{"compound": "ZrTi2NiPd3As4", "space_group": "Pm", "method": "r2SCAN meta-GGA", "mean Zr Bader volume [Å^3]": 13.5, "mean Ti Bader volume [Å^3]": 10.6, "mean Ni Bader volume [Å^3]": 12.7, "mean Pd Bader volume [Å^3]": 18.1, "mean As Bader volume [Å^3]": 20.5}
{"compound": "Sr3Se2S", "space_group": "P-3m1", "method": "r2SCAN+rVV10", "mean Sr Bader volume [Å^3]": 19.3, "mean Se Bader volume [Å^3]": 40.6, "mean S Bader volume [Å^3]": 36.9}
{"compound": "RbNa2Hg2Br7", "space_group": "Imm2", "method": "r2SCAN+rVV10", "mean Rb Bader volume [Å^3]": 31.5, "mean Na Bader volume [Å^3]": 9.4, "mean Hg Bader volume [Å^3]": 22.4, "mean Br Bader volume [Å^3]": 38.8}
{"compound": "LiPaS3", "space_group": "C2/m", "method": "r2SCAN+rVV10", "mean Li Bader volume [Å^3]": 4.0, "mean Pa Bader volume [Å^3]": 18.5, "mean S Bader volume [Å^3]": 32.7}
{"compound": "VPd4Al", "space_group": "P4/mmm", "method": "r2SCAN meta-GGA", "mean V Bader volume [Å^3]": 10.4, "mean Pd Bader volume [Å^3]": 17.8, "mean Al Bader volume [Å^3]": 5.3}
{"compound": "PdAgAu6", "space_group": "P4/mmm", "method": "r2SCAN meta-GGA", "mean Pd Bader volume [Å^3]": 15.5, "mean Ag Bader volume [Å^3]": 15.0, "mean Au Bader volume [Å^3]": 17.8}
{"compound": "ScPd7Te2", "space_group": "I4/mmm", "method": "r2SCAN meta-GGA", "mean Sc Bader volume [Å^3]": 9.9, "mean Pd Bader volume [Å^3]": 18.3, "mean Te Bader volume [Å^3]": 21.7}
{"compound": "Hf3Zr2TaN6", "space_group": "C2/m", "method": "r2SCAN meta-GGA", "mean Hf Bader volume [Å^3]": 10.7, "mean Zr Bader volume [Å^3]": 11.4, "mean Ta Bader volume [Å^3]": 12.6, "mean N Bader volume [Å^3]": 11.9}
{"compound": "Pd2Cu2P", "space_group": "Ccc2", "method": "r2SCAN meta-GGA", "mean Pd Bader volume [Å^3]": 16.0, "mean Cu Bader volume [Å^3]": 11.5, "mean P Bader volume [Å^3]": 13.0}
{"compound": "Hf4CuGa3", "space_group": "Pmm2", "method": "r2SCAN meta-GGA", "mean Hf Bader volume [Å^3]": 16.0, "mean Cu Bader volume [Å^3]": 19.2, "mean Ga Bader volume [Å^3]": 20.7}
{"compound": "half-Heusler LiInGe", "method": "r2SCAN meta-GGA", "mean Li Bader volume [Å^3]": 3.9, "mean In Bader volume [Å^3]": 27.1, "mean Ge Bader volume [Å^3]": 32.1}
{"compound": "Na2LiInF6", "space_group": "P21/c", "method": "r2SCAN meta-GGA", "mean Na Bader volume [Å^3]": 8.2, "mean Li Bader volume [Å^3]": 3.0, "mean In Bader volume [Å^3]": 11.0, "mean F Bader volume [Å^3]": 14.9}
{"compound": "Cs2RbH3", "space_group": "I4/mmm", "method": "r2SCAN+rVV10", "mean Cs Bader volume [Å^3]": 41.6, "mean Rb Bader volume [Å^3]": 33.0, "mean H Bader volume [Å^3]": 20.3}
{"compound": "Rb3NpF7", "space_group": "Cm", "method": "r2SCAN+U", "mean Rb Bader volume [Å^3]": 26.2, "mean Np Bader volume [Å^3]": 16.4, "mean F Bader volume [Å^3]": 17.2}
{"compound": "La3Ir3Ga", "space_group": "Cmcm", "method": "r2SCAN meta-GGA", "mean La Bader volume [Å^3]": 21.7, "mean Ir Bader volume [Å^3]": 25.9, "mean Ga Bader volume [Å^3]": 16.9}
{"compound": "YMgAgZn", "space_group": "F-43m", "method": "r2SCAN meta-GGA", "mean Y Bader volume [Å^3]": 16.3, "mean Mg Bader volume [Å^3]": 7.0, "mean Ag Bader volume [Å^3]": 30.8, "mean Zn Bader volume [Å^3]": 27.3}